Simulation summary

Crystal & Symmetry & Case & Method & Remark & Result \\
\hline
β-B2O3 & Cmc21 & Si on B's site, in the growth that favours it most & r2SCAN with HSE06 band edges & further charges may be stable & formation energy with Fermi level at valence band top (charge +1) -2.17 eV; formation energy with Fermi level at valence band top (charge 0) 4.91 eV; formation energy with Fermi level at valence band top (charge -1) 10.36 eV \\
rock-salt ScN & - & substitutional Zr impurity at the Sc site, at the chemical potential limit most favorable to the defect & r2SCAN with HSE06 band edges & further charges may be stable; Its formation energy is below zero at every Fermi level, so either the crystal takes up this defect in bulk, or a competing phase that would limit it isn't listed & formation energy with Fermi level at valence band top (charge +1) -1.25 eV; formation energy with Fermi level at valence band top (charge 0) -0.33 eV \\
wurtzite BeSe & P63mc & Br on Se's site, in the growth that favours it most & r2SCAN with HSE06 band edges & - & formation energy with Fermi level at valence band top (charge +1) -0.70 eV; formation energy with Fermi level at valence band top (charge 0) 2.74 eV; formation energy with Fermi level at valence band top (charge -1) 5.41 eV \\
Al2CuAgTe4 & I-4, #82 & vacant Al site, Wyckoff 2d, x = 0, y = 0.5, z = 0.75, most favourable chemical potentials for this defect & r2SCAN+rVV10 with HSE06 band edges & further charges may be stable & formation energy with Fermi level at valence band top (charge -3) 4.17 eV \\